Calculations on SrTiO3 (P21/m) (+3% uniaxial strain along [001], other dimensions held) with r²SCAN yield a static dielectric constant of 10. When unstrained SrTiO3 (perovskite, Pm-3m) is measured, the static permittivity is 300 (298 K). With GGA-PBEsol, we obtain for CaHe2ZrF6 (Fm-3m) a static dielectric constant of 6. Calculations on orthorhombic Ca₄SeTe₃ (Cmmm, orthorhombic) (under uniaxial strain of -1.5% in the [010] direction) with GGA-PBEsol yield a static dielectric constant of 13. Calculations on monoclinic Br₃Cl₃N₂Y₄ (Cm, monoclinic) with r²SCAN yield a static dielectric constant of 8. Calculations on MgCd2S3 (P-3m1) with GGA-PBEsol yield a static dielectric constant of 24. Calculations on tetragonal I₄K₂Te (I4/mmm, tetragonal) with DFT-LDA yield a static dielectric constant of 9. Calculations on orthorhombic BrCl₃Li₂Mg (Amm2, orthorhombic) with GGA-PBEsol yield a static dielectric constant of 10. With r²SCAN, we obtain for monoclinic Al₃GaO₆ (Pc, monoclinic) (under uniaxial strain of +2% in the [010] direction) a static dielectric constant of 13. Calculations on Mg2ZnCdO4 (I-4) with r²SCAN yield a static dielectric constant of 7. Calculations on monoclinic HfPtRuSb₂Ti (Cc, monoclinic) (under uniaxial strain of +0.8% in the [010] direction) with r²SCAN (remark: doubtful) yield a static dielectric constant of 25. With GGA-PBEsol, we obtain for rhombohedral KNbO₃ (R3̄, rhombohedral) a static dielectric constant of 12. Experiment gives KNbO3 (perovskite, Amm2) a static permittivity of 700 (298 K). With GGA-PBEsol, we obtain for tetragonal CsN₃ (P4/mmm, tetragonal) a static dielectric constant of 7.